Calculated properties

| Formula | System | Functional | Remark | Result |
|---|---|---|---|---|
| thermal ALD of Ru on Ru(0001) from RuOF4, then H2O | doses: 10 Pa for 2 s then 100 Pa for 10 s, with 5 s purges | a mean-field microkinetic model on rev-vdW-DF2 (worse than guessing on published processes) | this model missed its lab check; no growth of Ru, with solid RuO2 favoured; that may be false, as this functional puts deposition too far uphill | net Ru growth per cycle (200 °C) 0.00 atoms/nm²; net Ru growth per cycle (300 °C) 0.00 atoms/nm²; net Ru growth per cycle (400 °C) 0.00 atoms/nm² |
| AB-type thermal ALD cycle (A = RuCl4, B = Si3H8) for RuSi on the Ru/Si termination of CsCl-type RuSi(110) | doses: 10 Pa for 2 s then 100 Pa for 10 s, with 5 s purges | a mean-field microkinetic model on rev-vdW-DF2 (worse than guessing on published processes) | this model missed its lab check; growth from the precursor alone may be false; some by-products' volatility is assumed; whether it grows is reversed if a metal atom can join or leave the film with one halogen; unlimited, CVD-like growth from an endless supply of gas, off the film's composition; the amount may depend on the film's assumed reach; the outcome rests on a by-product's vapour pressure, which is very unsure | net Ru growth per cycle (400 °C) 44 atoms/nm²; net Si growth per cycle (400 °C) 66 atoms/nm² |